Compound & Space group & Theory & Direction-averaged hole mass m$_{h}$ (harmonic mean) [m0] \\
\hline
K5ClBr4 & I4/mmm & r²SCAN & 1.797 \\
PbMgO$_{2}$ & P4mm & LDA & 0.939 \\